DFT results

m-hafnium oxide, Fe substituting for Hf, charge +1, spin 5/2, about C1 symmetry, nucleus: O with 1 Fe at 1.87 Å and 2 Hf at 2.09 to 2.10 Å, 1.87 Å from the atom with the most spin; HSE06; ¹⁷O principal hyperfine coupling constant (smallest in magnitude) -3.71 MHz; ¹⁷O principal hyperfine coupling constant (middle by magnitude) 4.98 MHz; principal component of A(¹⁷O) with the largest absolute value -10.4 MHz; core correction A1c to the ¹⁷O Fermi-contact hyperfine coupling -0.72 MHz
alpha-quartz SiO2 (P3221), F on O's site next to P on Si's site, charge +1, spin 1/2, about C1 symmetry, nucleus: O with 2 Si at 1.62 Å, 2.77 Å from the atom with the most spin; HSE06 (remark: this charge is never the stable one); ¹⁷O principal hyperfine coupling constant (smallest in magnitude) -49.5 MHz; ¹⁷O principal hyperfine coupling constant (middle by magnitude) -49.6 MHz; principal component of A(¹⁷O) with the largest absolute value -81.5 MHz; core correction A1c to the ¹⁷O Fermi-contact hyperfine coupling 7.65 MHz